Computed values

Task: estimate the r²SCAN result for AlB2-type TaB2 (P6/mmm).
Answer: density 12.30 g cm⁻³, formation energy ΔE_cp relative to the most competing phases 66 meV atom⁻¹, cohesive energy 7.42 eV per atom and density of states at the Fermi level 0.32 per eV per atom
Experimentally, it has a density of 12.54 g/cm³ and a cohesive energy of 7.37 eV per atom (hexagonal, atomization energy from thermochemical data at 298 K).

Q: What does r²SCAN give for Fe9Ta2Tm (R-3m)?
A: The density is 10.43 g cm⁻³, the formation energy ΔE_cp relative to the most competing phases is 5 meV atom⁻¹ and the density of states at the Fermi level is 0.48 per eV per atom.

Task: estimate the r²SCAN+rVV10 result for Pt3La4Te (P63/mmc).
Answer: density 9.15 g cm⁻³, formation energy ΔE_cp relative to the most competing phases 36 meV atom⁻¹, cohesive energy 6.08 eV per atom and density of states at the Fermi level 0.19 per eV per atom

Task: estimate the r²SCAN result for W2Ta5 (R-3m).
Answer: density 17.41 g cm⁻³, formation energy ΔE_cp relative to the most competing phases 5 meV atom⁻¹, cohesive energy 8.02 eV per atom and density of states at the Fermi level 0.94 per eV per atom

Task: estimate the LDA result for PdCaBa3 (Cm).
Answer: density 4.69 g cm⁻³, formation energy ΔE_cp relative to the most competing phases 38 meV atom⁻¹ and density of states at the Fermi level 0.83 per eV per atom

Q: What does r²SCAN give for AuHf2Sb3 (P-4m2)?
A: The density is 11.22 g cm⁻³, the formation energy ΔE_cp relative to the most competing phases is 29 meV atom⁻¹, the cohesive energy is 4.44 eV per atom and the density of states at the Fermi level is 0.47 per eV per atom.

Q: What does r²SCAN give for Cu2MnTe3 (Imm2)?
A: The density is 5.86 g cm⁻³, the formation energy ΔE_cp relative to the most competing phases is 62 meV atom⁻¹, the cohesive energy is 3.17 eV per atom and the density of states at the Fermi level is 0.56 per eV per atom.

Task: estimate the r²SCAN result for BeAg2SiS4 (I-4).
Answer: density 4.14 g cm⁻³, formation energy ΔE_cp relative to the most competing phases -3 meV atom⁻¹ and cohesive energy 3.91 eV per atom

Q: What does r²SCAN give for BaCaTi2O6 (Pmm2)?
A: The density is 4.95 g cm⁻³, the formation energy ΔE_cp relative to the most competing phases is 30 meV atom⁻¹ and the cohesive energy is 6.45 eV per atom.

Task: estimate the r²SCAN result for ReNiBa2O6 (Fm-3m).
Answer: density 7.84 g cm⁻³, formation energy ΔE_cp relative to the most competing phases 30 meV atom⁻¹, cohesive energy 5.65 eV per atom and density of states at the Fermi level 0.29 per eV per atom

Q: What does r²SCAN give for KI3 (Pnma)?
A: The density is 4.03 g cm⁻³, the formation energy ΔE_cp relative to the most competing phases is -8 meV atom⁻¹ and the cohesive energy is 2.03 eV per atom.

Q: What does r²SCAN+rVV10 give for chalcopyrite InAgTe2?
A: The density is 5.92 g cm⁻³, the formation energy ΔE_cp relative to the most competing phases is -26 meV atom⁻¹ and the cohesive energy is 3.01 eV per atom.
In the lab, it shows a density of 6.05 g/cm³ (chalcopyrite, 298 K) and a cohesive energy of 2.68 eV per atom (mass spectrometry).

Q: What does r²SCAN give for GaZnAgTe3 (I-42d)?
A: The density is 5.78 g cm⁻³, the formation energy ΔE_cp relative to the most competing phases is 10 meV atom⁻¹ and the cohesive energy is 2.74 eV per atom.

Task: estimate the rev-vdW-DF2 result for HCl (Cmc21).
Answer: density 1.61 g cm⁻³ and formation energy ΔE_cp relative to the most competing phases -463 meV atom⁻¹
When HCl (Cmc21) is measured, the density is 1.507 g/cm³ (rhombic, 81 K).

Task: estimate the r²SCAN result for AlGeO3 (R-3).
Answer: density 5.32 g cm⁻³, formation energy ΔE_cp relative to the most competing phases 454 meV atom⁻¹ and cohesive energy 5.21 eV per atom

Task: estimate the r²SCAN result for OsMoNb2 (Fm-3m).
Answer: density 12.03 g cm⁻³, formation energy ΔE_cp relative to the most competing phases -82 meV atom⁻¹, cohesive energy 6.97 eV per atom and density of states at the Fermi level 0.33 per eV per atom